Computed values

When Li2GeWO6 [C2] is calculated with r²SCAN, the density is 5.66 g/cc, the formation energy with respect to competing phases is 90 meV/atom and the cohesive energy is 5.36 eV per atom.
We ran r²SCAN on Sc3Pt4Si4 [Immm, No. 71] and found that its density is 9.60 g/cc, its formation energy with respect to competing phases is 21 meV/atom, its cohesive energy is 6.01 eV per atom and its density of states at the Fermi energy is 0.32 per eV per atom.